DFT results

electron-impact cracking of ReO(NH$_{2}$) gas to ReO⁺ + NH$_{2}$ + 2e⁻ / PBE0-D3(BJ)//ωB97X-D3(BJ) (remark: not checked against measurements; a ground state's spin is unsure) / thermochemical reaction threshold ΔE(0 K): 12.57 eV
a-Si$_{3}$N$_{4}$ with an areal density of 4.3 per nm² for NH$_{2}$ and 4.3 per nm² for NH, reaction [C2H4S2]H* + HfCl4 → [C2H4S2]HfCl3* + HCl at a full inhibitor layer of 1,2-ethanedithiol (bound by ethanedithiol + NH2* → C2H5S2* + NH3; 3.4 per nm²), in-plane cell area 1.16 nm², pressure of the gas 10 Pa / transition-state theory on rev-vdW-DF2//r²SCAN+rVV10 (remark: not checked against measurements; its edge-sharing tetrahedra may be unusually reactive; one patch of a glass that a learned potential made; the reference layer relaxed to a lower form; the slab has a lower form; with estimated vibrations) / Arrhenius activation energy E$_{a}$ with the adsorbed state as initial state, T = 250 °C: 1.04 eV / log10 of the forward rate constant from the adsorbed state (s⁻¹) at 250 °C: 3.1 / log10 of the back-reaction rate constant in s⁻¹ at 250 °C: 12.2 / log10 of the reaction probability per surface collision at 250 °C: -4.7
Na–Sb pair (neutral atoms, isolated), pair energy minus the sum of the isolated-atom energies, lowest state found / scalar-relativistic r²SCAN (remark: not checked against measurements) / interatomic potential at 1.1 Å: 62.89 eV / interatomic potential at 1.2 Å: 41.33 eV / interatomic potential at 1.3 Å: 27.92 eV / interatomic potential at 1.4 Å: 19.37 eV / interatomic potential at 1.5 Å: 13.75 eV / interatomic potential at 1.6 Å: 9.917 eV
the reaction NH2NH* → NH2* + NH* on Mo(111) / r²SCAN+rVV10//rev-vdW-DF2 (remark: not checked against measurements) / reaction energy for separately adsorbed reactants and products: -2.10 eV